## amorphous-phase InGaZnO<sub>4</sub>, Ga atom (bonded to 4 O at 1.82 to 2.05 Å), pristine, quenched model 2
r2SCAN with semicore states results
remark: such values missed their lab check; a learned potential made the glass
quadrupole coupling C_Q of ⁷¹Ga: 30.3 MHz

## amorphous Ga2O3, Ga atom (bonded to 4 O at 1.82 to 1.91 Å) (the higher in coupling of 2 such), defect-free, quenched sample 2
r2SCAN with semicore states results
remark: such values missed their lab check; a learned potential made the glass
quadrupole coupling C_Q of ⁷¹Ga: 24.2 MHz

## amorphous In-Ga-Zn oxide (In:Ga:Zn = 1:3:2), Ga atom (neighbours O at 1.80, 1.83 and 1.90 Å; H at 1.72 Å; nearest metal Ga at 3.16 Å; 1.72 Å from the defect) at an O vacancy holding one H (charge +1; as H on metal; the missing O was bonded to 2 Ga and 1 Zn; nearest metals Ga at 1.9 Å, Zn at 1.9 Å, Ga at 2.4 Å, Ga at 3.7 Å and Zn at 3.9 Å)
r2SCAN results
remark: such values missed their lab check; a learned potential made the glass
quadrupole coupling C_Q of ⁷¹Ga: -17.5 MHz
field-gradient asymmetry η: 0.82